Q: What does HSE06 + spin-orbit coupling give for electrons in the conduction band of Cu<sub>2</sub>ZnSnSe<sub>4</sub> in I-42m, tetragonal?
A: The maximum S²σ/τ at room temperature is 3.3 ×10¹⁰ W/(m K² s), the maximum S²σ/τ at 600 K is 11 ×10¹⁰ W/(m K² s) and the maximum S²σ/τ at 900 K is 21 ×10¹⁰ W/(m K² s).

Task: estimate the r²SCAN + spin-orbit coupling result for electrons in the conduction band of CuN<sub>3</sub> in I4<sub>1</sub>/amd, tetragonal (remark: The undoped crystal's own electrons and holes change the coefficient by 10 μV/K or more up to 10¹⁸ per cm³ at 900 K, and the second set's often at heavier doping and lower temperature too. Those values hang on the gap, and on giving electrons and holes the same relaxation time. r2SCAN usually makes a gap too narrow. HSE06 gives these bands a gap of 2.03 eV).
Answer: 600 K Seebeck coefficient when doped to 1e+18 carriers per cubic centimeter -654 μV/K, 600 K Seebeck coefficient when doped to 1e+19 carriers per cubic centimeter -458 μV/K, 600 K Seebeck coefficient when doped to 1e+20 carriers per cubic centimeter -279 μV/K and 600 K Seebeck coefficient when doped to 1e+21 carriers per cubic centimeter -135 μV/K

Task: estimate the HSE06 + spin-orbit coupling result for electrons in Th3Sb4 in I-43d.
Answer: maximum S²σ/τ at room temperature 3.9 ×10¹⁰ W/(m K² s), maximum S²σ/τ at 600 K 14 ×10¹⁰ W/(m K² s) and maximum S²σ/τ at 900 K 29 ×10¹⁰ W/(m K² s)

Task: estimate the r2SCAN result for BiTa7O19 in P-6c2.
Answer: position of the strongest infrared absorption band 267 cm^-1, I<sub>IR</sub> of the strongest band 6200 km/mol, total infrared absorption intensity 48644 km/mol and largest ω<sub>LO</sub> among the polar modes 992 cm^-1

Task: estimate the r²SCAN+U result for Ni<sub>2</sub>PdF<sub>6</sub> in P4<sub>2</sub>/mnm, tetragonal.
Answer: maximum phonon frequency 527 cm^-1, maximum longitudinal phonon frequency at the Gamma point 524 cm^-1, average phonon frequency ⟨ω⟩ 273 cm^-1, Debye temperature from the mean phonon frequency 524 K, largest phonon band gap 8 cm^-1 and zero-point energy 50.8 meV atom⁻¹

Q: What does r²SCAN + spin-orbit coupling give for p-type conduction in C<sub>20</sub>H<sub>12</sub>FeN<sub>8</sub>Pt in P-1, triclinic?
A: The 300 K Seebeck coefficient when doped to 1e+18 carriers per cubic centimeter is 633 μV/K, the 300 K Seebeck coefficient when doped to 1e+19 carriers per cubic centimeter is 436 μV/K, the 300 K Seebeck coefficient when doped to 1e+20 carriers per cubic centimeter is 244 μV/K and the 300 K Seebeck coefficient when doped to 1e+21 carriers per cubic centimeter is 95 μV/K.

Task: estimate the r2SCAN result for LaZnPO in P4/nmm, tetragonal.
Answer: one-dimensional rms displacement of La atoms at 0 K 0.033 Å, one-dimensional rms displacement of Zn atoms at 0 K 0.048 Å, one-dimensional rms displacement of P atoms at 0 K 0.051 Å and one-dimensional rms displacement of O atoms at 0 K 0.056 Å

Task: estimate the HSE06 + spin-orbit coupling result for holes in C12H6Li2O4 in P21/c.
Answer: 300 K Seebeck coefficient when doped to 1e+18 carriers per cubic centimeter 705 μV/K, 300 K Seebeck coefficient when doped to 1e+19 carriers per cubic centimeter 507 μV/K, 300 K Seebeck coefficient when doped to 1e+20 carriers per cubic centimeter 308 μV/K and 300 K Seebeck coefficient when doped to 1e+21 carriers per cubic centimeter 110 μV/K

Task: estimate the r²SCAN+U result for double perovskite WMnCa2O6 (at 300 K).
Answer: percentage ratio of third-order to harmonic forces under classical thermal sampling 17, percent of heat-carrying phonon scattering due to four-phonon processes 9 and coherence contribution to lattice thermal conductivity in percent 15

Q: What does r2SCAN give for orthorhombic perovskite SrZrO<sub>3</sub> in Pnma, orthorhombic?
A: The F<sub>vib</sub>(50 K) is 56 meV atom⁻¹, the F<sub>vib</sub>(100 K) is 54 meV atom⁻¹, the F<sub>vib</sub>(200 K) is 42 meV atom⁻¹, the F<sub>vib</sub>(298 K) is 23 meV atom⁻¹, the F<sub>vib</sub>(600 K) is -76 meV atom⁻¹ and the F<sub>vib</sub>(1000 K) is -263 meV atom⁻¹.

Q: What does r²SCAN+rVV10 give for β-GaTe (at 600 K)?
A: The cutoff frequency for 50% of the phonon heat transport is 42 cm^-1 and the cutoff frequency for 90% of the phonon heat transport is 73 cm^-1.

Q: What does r²SCAN+rVV10 and r²SCAN give for Ba<sub>4</sub>CaTe<sub>5</sub> in R-3m, rhombohedral?
A: The average longitudinal optical (LO) phonon energy is 19 meV.

Task: estimate the r2SCAN result for NaSm<sub>3</sub>SiS<sub>7</sub> in P6<sub>3</sub>, hexagonal.
Answer: static dielectric constant κ 15.2

Q: What does HSE06 + spin-orbit coupling give for p-type conduction in K<sub>2</sub>PdF<sub>4</sub> in C2/m, monoclinic (remark: The holes are so heavy that they may hop rather than move in bands, which the calculation assumes)?
A: The 300 K Seebeck coefficient when doped to 1e+18 carriers per cubic centimeter is 797 μV/K, the 300 K Seebeck coefficient when doped to 1e+19 carriers per cubic centimeter is 598 μV/K, the 300 K Seebeck coefficient when doped to 1e+20 carriers per cubic centimeter is 399 μV/K and the 300 K Seebeck coefficient when doped to 1e+21 carriers per cubic centimeter is 196 μV/K.

Q: What does HSE06 + spin-orbit coupling give for rock-salt PbTe in Fm-3m?
A: The ratio of electrical conductivity to relaxation time at room temperature without doping is 0.046 ×10¹⁸ per Ω m s, the ratio of electrical conductivity to relaxation time at 600 K without doping is 0.92 ×10¹⁸ per Ω m s and the ratio of electrical conductivity to relaxation time at 900 K without doping is 3.7 ×10¹⁸ per Ω m s.

Task: estimate the r²SCAN+rVV10 result for InAl<sub>3</sub>Sb<sub>4</sub> in P-43m, cubic (at 300 K).
Answer: lattice component of thermal conductivity (κ<sub>l</sub>) 21 W/m·K, lattice contribution to thermal conductivity in the isotopically pure limit 21 W/m·K, phonon thermal conductivity κ<sub>ph</sub> in grains of size 100 nm 7.7 W/m·K, lattice heat diffusivity 17 mm²/s, isochoric volumetric heat capacity 1.26 MJ/(m³ K) and anharmonic phonon line width in % of frequency (heat-capacity-weighted average) 0.35

Task: estimate the r2SCAN result for ZnAs in P-1, triclinic (at 300 K).
Answer: median free path of the heat carriers 28 nm, median group velocity of heat-carrying phonons 2.2 km/s and median phonon lifetime (heat-carrying modes) 13 ps

Q: What does r²SCAN+U and HSE06 give for BiNi<sub>2</sub>InO<sub>6</sub> in R3, rhombohedral?
A: The maximum TSM electromechanical coupling k² is 2.4 %, the largest thin-film piezoelectric coefficient e<sub>31</sub>,f is 0.60 C/m² and the largest energy harvesting figure of merit e<sub>31</sub>,f²/ε is 3.4 GPa.

Task: estimate the r²SCAN+rVV10 result for Mg<sub>2</sub>MnSe<sub>3</sub> in Imm2, orthorhombic.
Answer: mean Mg on-site force constant 99 N/m, mean Mn on-site force constant 104 N/m and mean Se on-site force constant 115 N/m

Task: estimate the r2SCAN result for monoclinic KZn4(BO3)3 in P2/c, no. 13.
Answer: one-dimensional rms displacement of K atoms at 298 K 0.195 Å, one-dimensional rms displacement of Zn atoms at 298 K 0.105 Å, one-dimensional rms displacement of B atoms at 298 K 0.104 Å and one-dimensional rms displacement of O atoms at 298 K 0.128 Å

Task: estimate the r2SCAN result for Mg<sub>2</sub>ZnO<sub>3</sub> in Cmc2<sub>1</sub>, orthorhombic (remark: signs depend on the cell's orientation).
Answer: electronic contribution to the Pockels coefficient r<sub>33</sub> 1.58 pm/V, electronic contribution to the Pockels coefficient r<sub>13</sub> -0.48 pm/V, electronic contribution to the Pockels coefficient r<sub>23</sub> -0.43 pm/V, electronic contribution to the Pockels coefficient r<sub>51</sub> -0.47 pm/V and electronic contribution to the Pockels coefficient r<sub>42</sub> -0.42 pm/V

Q: What does r2SCAN give for Ca<sub>5</sub>Al<sub>2</sub>Si<sub>2</sub>N<sub>8</sub> in Pbcn, orthorhombic?
A: The position of the strongest Raman peak is 280 cm^-1, the area percentage of the strongest Raman peak is 9, the scattering efficiency of the strongest Raman-active phonon is 27 ×10⁻⁹ per cm per sr, the total Raman scattering efficiency is 290 ×10⁻⁹ per cm per sr and the mean optical dielectric constant is 4.77.

Q: What does r²SCAN+rVV10 give for Rb<sub>2</sub>NaPaTe<sub>4</sub> in P2/m, monoclinic?
A: The root-mean-square displacement of protactinium atoms along a at 298 K is 0.109 Å, the root-mean-square displacement of protactinium atoms along b at 298 K is 0.093 Å, the root-mean-square displacement of protactinium along the c axis at 298 K is 0.103 Å, the root-mean-square displacement of tellurium atoms along a at 298 K is 0.127 Å, the root-mean-square displacement of tellurium atoms along b at 298 K is 0.125 Å and the root-mean-square displacement of tellurium along the c axis at 298 K is 0.122 Å.

Task: estimate the r²SCAN+U result for WMoO<sub>4</sub> in Cmmm, orthorhombic (at 300 K).
Answer: median speed of heat-carrying phonons along the lowest-κ direction 2.4 km/s and median τ<sub>ph</sub> (heat carriers, lowest-κ direction) 20 ps

Task: estimate the r2SCAN result for Li<sub>4</sub>CoH<sub>6</sub> in P4/mnc, tetragonal (remark: has imaginary modes).
Answer: wavenumber of the most imaginary phonon mode -526 cm^-1 and maximum phonon frequency 1577 cm^-1

Q: What does r²SCAN+rVV10 and r²SCAN give for defect chalcopyrite ZnIn<sub>2</sub>Se<sub>4</sub>?
A: The elastic modulus c<sub>16</sub> is 0.5 GPa.

Q: What does HSE06 + spin-orbit coupling give for p-type conduction in K<sub>2</sub>Na<sub>4</sub>Be<sub>2</sub>O<sub>5</sub> in P4<sub>2</sub>/mnm, tetragonal (remark: The holes are so heavy that they may hop rather than move in bands, which the calculation assumes)?
A: The 600 K Seebeck coefficient when doped to 1e+18 carriers per cubic centimeter is 819 μV/K, the 600 K Seebeck coefficient when doped to 1e+19 carriers per cubic centimeter is 620 μV/K, the 600 K Seebeck coefficient when doped to 1e+20 carriers per cubic centimeter is 422 μV/K and the 600 K Seebeck coefficient when doped to 1e+21 carriers per cubic centimeter is 218 μV/K.

Q: What does r2SCAN give for orthorhombic ZnTa<sub>2</sub>O<sub>6</sub> (at 300 K)?
A: The κ<sub>L</sub> along a is 3.1 W/m·K, the lattice thermal conductivity along the b axis is 2.4 W/m·K and the κ<sub>ph</sub> ∥ c is 4.0 W/m·K.

Q: What does r²SCAN+rVV10 give for Rb<sub>2</sub>PoSe<sub>4</sub> in C2/m, monoclinic (at 300 K)?
A: The κ<sub>L</sub> along a is 0.98 W/m·K, the lattice thermal conductivity along the b axis is 0.85 W/m·K and the κ<sub>ph</sub> ∥ c is 1.3 W/m·K.

Q: What does r²SCAN+U and HSE06 give for AgCoRhF<sub>6</sub> in P312, trigonal (remark: signs depend on the cell's orientation)?
A: The piezoelectric constant e<sub>14</sub> is 0.04 C/m² and the piezoelectric constant e<sub>22</sub> is 0.06 C/m².

Q: What does r²SCAN+U and PBEsol+U give for CoSnO<sub>3</sub> in R3c, rhombohedral?
A: The largest ω<sub>LO</sub> among the polar modes is 682 cm^-1.

Q: What does r2SCAN give for La<sub>2</sub>MgHfO<sub>6</sub> in P2<sub>1</sub>/c, monoclinic (at 300 K)?
A: The frequency at which the normalised accumulated lattice thermal conductivity for 100 nm crystallites reaches 50% is 63 cm^-1 and the frequency at which the normalised accumulated lattice thermal conductivity for 100 nm crystallites reaches 90% is 256 cm^-1.